1. ErFe4Ge2 (Pnnm): r²SCAN formation enthalpy -0.30 eV/atom
2. In2Pt (No. 225): r²SCAN formation enthalpy -0.61 eV/atom
3. IrLaMg4 (No. 51): r²SCAN formation enthalpy -0.34 eV/atom
4. Co7Ni (No. 225): r²SCAN formation enthalpy 0.01 eV/atom
5. AgMo3Nb8O32 (No. 1): r²SCAN formation enthalpy -2.32 eV/atom
6. BaO6RuTe (No. 149): r²SCAN formation enthalpy -1.71 eV/atom
7. Ba7Co6O19 (No. 12): r²SCAN formation enthalpy -2.06 eV/atom
8. CdHg2STe2 (No. 36): r2SCAN+rVV10 formation enthalpy -0.31 eV/atom
9. Cu32Ga15MnSc16 (No. 229): r²SCAN formation enthalpy -0.38 eV/atom
10. AlGd2Ni2 (No. 71): r²SCAN formation enthalpy -0.47 eV/atom
11. CoCu3Ga6 (P3m1): r²SCAN formation enthalpy -0.13 eV/atom
12. stannite Ag2Se4SiZn: r2SCAN+rVV10 formation enthalpy -0.41 eV/atom
13. Cu4Mo5O17 (P-1): r²SCAN formation enthalpy -1.72 eV/atom
14. Fe3Ni12V (No. 123): r²SCAN formation enthalpy -0.14 eV/atom
15. AsHfSi (No. 129): r²SCAN formation enthalpy -0.75 eV/atom
16. AsCuGeTe (No. 160): r2SCANh formation enthalpy -0.07 eV/atom